Computed values

With hybrid DFT (HSE06), we obtain for the (0001) surface of WMoS4 (space group P-3m1) (ending in S over Mo, S, S and W, from the bulk band edges) an IP of 5.57 eV.